CaSe₈Th₂Y₂ (R-3m, No. 166), element: Se by r2SCAN+rVV10 → surface selenium vacancy formation energy 4.69 eV
GaSe₃Zr (P-3m1, No. 164), element: Se by r2SCAN+rVV10 → surface selenium vacancy formation energy 3.38 eV
GaHfSe₃ (R3m, No. 160) by r2SCAN+rVV10 → surface selenium vacancy formation energy 3.73 eV
La₂Se₅Sr₂ (P-3m1, No. 164), element: Se by r2SCAN+rVV10 → surface selenium vacancy formation energy 4.27 eV
Hf₃Lu₈Se₁₈ (Cm, No. 8) by r2SCAN+D4 → surface selenium vacancy formation energy 3.40 eV